When BaMgAsH (P4/nmm) is calculated with PBEsol+SOC, the theoretical electronic band gap is 1.20 eV.

We ran hybrid DFT (HSE06) on Sc2SeTe2 (R3m) (+2.4% biaxial strain in the (0001) plane, other dimensions held) and found that its theoretical electronic band gap is 1.29 eV.

When N₃TiVZr (P3m1, No. 156) is calculated with revTPSS, the theoretical electronic band gap is 0.00 eV.

When Ag₂Au₃LiMg (C2, No. 5) is calculated with DFT (r2SCAN), the theoretical electronic band gap is 0.00 eV.

We ran M06-SX on ordered In₁.₅Al₀.₅O₃ (Cmc2₁, No. 36) (fixed Lu₃AlO₆ cell) and found that its theoretical electronic band gap is 2.06 eV.

We ran LDA+SOC on ordered Hf₀.₅Zr₀.₅SeTe (P3̄m1, No. 164) and found that its theoretical electronic band gap is 0.00 eV.

When GeHgNa₂S₄ (I4̄2m, No. 121) is calculated with GW (G0W0@HSE06), the theoretical electronic band gap is 3.01 eV.

We ran r2SCAN+SOC on AuNi2InSn4 (P-3m1) (+1% biaxial strain in the (11-20) plane, other dimensions held) and found that its theoretical electronic band gap is 0.00 eV.